{"formula": "In₂Zn", "sg": "I4/mcm, no. 140", "xc": "DFT (r2SCAN)", "Drude plasma energy ħΩ_p [eV]": 8.85, "r.m.s. Fermi speed [×10⁵ m/s]": 13.0, "electrical resistivity times electron MFP [×10⁻¹⁶ Ω m²]": 8.70, "lowest plasma frequency ωp [eV]": 8.80, "ωp,max [eV]": 8.94, "ρλ product along the best axis [×10⁻¹⁶ Ω m²]": 8.63}
{"formula": "MnNiSb₄", "sg": "P2/m, no. 10", "xc": "DFT (r2SCAN)", "Drude plasma energy ħΩ_p [eV]": 3.73, "r.m.s. Fermi speed [×10⁵ m/s]": 5.47, "electrical resistivity times electron MFP [×10⁻¹⁶ Ω m²]": 21.0, "lowest plasma frequency ωp [eV]": 2.72, "ωp,max [eV]": 4.67, "ρλ product along the best axis [×10⁻¹⁶ Ω m²]": 14.3}
{"formula": "AgAl₅La", "sg": "P4/mmm, no. 123", "xc": "DFT (r2SCAN)", "Drude plasma energy ħΩ_p [eV]": 5.16, "r.m.s. Fermi speed [×10⁵ m/s]": 7.70, "electrical resistivity times electron MFP [×10⁻¹⁶ Ω m²]": 15.6, "lowest plasma frequency ωp [eV]": 3.93, "ωp,max [eV]": 5.67, "ρλ product along the best axis [×10⁻¹⁶ Ω m²]": 13.4}
{"formula": "Ti2GaC", "sg": "R-3m", "xc": "DFT (r2SCAN)", "Drude plasma energy ħΩ_p [eV]": 4.01, "r.m.s. Fermi speed [×10⁵ m/s]": 5.19, "electrical resistivity times electron MFP [×10⁻¹⁶ Ω m²]": 16.0, "lowest plasma frequency ωp [eV]": 2.51, "ωp,max [eV]": 4.58, "ρλ product along the best axis [×10⁻¹⁶ Ω m²]": 12.2}